When β-AlGaO3 in C2/m is calculated with TPSS, the E_form is -2.5 eV atom⁻¹.
When Mg on the Li site (MgLi) in tetragonal NiCu2Li intermetallic in P4/mmm (substitution level 1/8) is calculated with PBE, the density of states within about 0.4 eV of the Fermi energy is 0.444 states/eV per atom.
We ran PBE on monoclinic ordered Hf0.5Zr1.5SiN4 in Pm and found that its calculated density is 5.041 g/cc, its average nearest-neighbour interatomic distance is 1.904 Å, its lattice constant a is 8.130 Å, its lattice parameter b is 3.297 Å, its lattice parameter c is 8.619 Å and its conventional-cell β is 117.8 °.
When a neutral Br-site vacancy (VBr) in PbFCl-type CaFBr in P4/nmm (24 atoms/cell) is calculated with PBEsol, the net spin magnetic moment per cell is 1 Bohr magnetons and the maximum local spin moment is 0.026 Bohr magnetons.
We ran HSE06@PBE on the (001) surface of rock-salt calcia (d_slab = 9.7 Å) and found that its ionisation energy is 5.3 eV.
When a (001) film of MnAlGe (manganese aluminum germanide) (thickness ~12 Å, In replacing the outermost Al atoms) is calculated with PBEsol, the average nearest-neighbour interatomic distance is 2.559 Å, the separation of the outermost nuclei along the surface normal is 11.25 Å and the first-neighbor distance from a substitutional site to the film's host atoms is 2.987 Å.
When O substituting for N (site 1 of 6) in HfZrN2 in Pm (1 in 12) is calculated with r²SCAN, the lattice constant a is 5.587 Å, the lattice parameter b is 3.222 Å, the lattice parameter c is 7.896 Å, the mean dopant–neighbour distance over the 6 closest atoms is 2.346 Å and the relative change in volume per atom is 0.138 %.
We ran r²SCAN on Ga on the Al site (GaAl) (site 2 of 3) in D023 zirconium trialuminide in I4/mmm (doped with 8.33% gallium) and found that its density of states within about 0.4 eV of the Fermi energy is 0.265 states/eV per atom.
We ran MACE-MPA-0 (machine-learned potential) on tetragonal ordered PbTe0.5Se0.5 in P4/mmm and found that its mean atomic volume is 33 Å³ per atom.
When a sheet of WMoS2Te2 in Cm (1 layer) is calculated with r²SCAN+D3(BJ), the E_form is -0.4 eV atom⁻¹.
When monoclinic Mo3 Se5 Te1 in Cm is calculated with PET-OMAD-S+D3(BJ) (machine-learned potential), the K_0 is 73 GPa.
We ran PBEsol on monoclinic rubidium silver hafnium telluride RbAgHfTe3 in P21/m and found that its closest atom–atom distance is 2.748 Å.
When a sheet of alpha-AgF2 in Pbca (1 layer) is calculated with PBE+D3(BJ), the work function is 7.2 eV.
When rhombohedral As1 F1 Mo1 in R3m is calculated with PBE+D3(BJ), the mean atomic volume is 16 Å³ per atom.
We ran r²SCAN+rVV10 on a sheet of ZrS3 (zirconium trisulfide) and found that its ionisation energy is 6.2 eV.
We ran LDA on C on the N site (CN) (next to 2 Ga and 2 Sc) in monoclinic scandium gallium aluminum nitride ScGa3Al2N6 in Cm (doped with 5.56% carbon) and found that its computed widest gap in the density of states around E_F is 2.038 eV and its computed energy of the lowest unoccupied state relative to the highest occupied state is 0.466 eV.